Simulation summary

NbSeS (P-3m1, trigonal) by r2SCAN+rVV10 -> volume per atom 21.0 Å^3/atom